| compound | symmetry | method | volume [Å³/atom] |
|---|---|---|---|
| monoclinic bismuth nickel manganese oxide (Bi2NiMnO6) | C2/c | r2SCAN+U | 11.7 |